crystal & case & method & length of the new Hf-Si bond in the product [Å] \\
\hline
dimerized Si(100)-(2×1) slab bearing one NH$_{2}$ per dimer along one side of the row and one H per dimer along the other & reaction Si-H* + HfCp(NMe2)3 → Si-Hf(C5H5)(NMe2)2* + HNMe2 (HfCp(NMe2)3 = (cyclopentadienyl)tris(dimethylamido)hafnium), cell footprint 1.18 nm² & r²SCAN+rVV10 & 2.84 \\